r2SCAN with HSE06 band edges predicts that a LaGe/Cd2SeTe(110) stack (remark: this method failed its lab check) has an electron Schottky barrier of -0.19 eV and a hole Schottky barrier of 1.28 eV.
DFT-r2SCAN gives Ta2B on 6H-SiC(0001) an interfacial energy γ of 2.55 J/m^2.
r2SCAN+rVV10 predicts that P6422 TaSi2(10-10) on I-42d AgInS2(110) has a shortest interatomic distance across the interface of 2.29 Å and a potential step due to the interface dipole of -1.34 eV.
r2SCAN+rVV10 gives Cu3Sn(100)/SrPd2(111) an interfacial work of separation of 2.06 J/m^2, a shortest interatomic distance across the interface of 2.63 Å and a contact potential of 1.86 eV.
DFT-r2SCAN gives Si0.6Ca0.4O1.6 on monolayer MoS2 (remark: a learned potential made the glass; this method failed its lab check) a density of the insulating layer of 2.568 g cm⁻³ and an ε_inf (insulator) of 2.460.
r2SCAN+rVV10 predicts that Pm-3m MgPd(110) on Fm-3m Ba2MgWO6(110) has a shortest interatomic distance across the interface of 1.99 Å and a potential step due to the interface dipole of 0.89 eV.
DFT-r2SCAN gives a film of largely disordered CdCu on HfO2 (remark: a learned potential made the glass) a Φ_m,vac (separated metal slab) of 4.083 eV and an unrelaxed work of separation of 0.796 J/m^2.
r2SCAN+rVV10 with HSE06 band edges predicts that monolayer ZrSe3 on NiTe2 (remark: this method failed a lab check: a barrier's change between two contacts, against spectra) has an electron Schottky barrier of 0.469 eV and a hole Schottky barrier of 0.755 eV.